DFT results

DFT (PBE) run on Mn3S2Se (I-4m2), -2.4% biaxial strain in the (001) plane (remark: not the ground state) finished: calculated VBM–CBM gap = 0.00 eV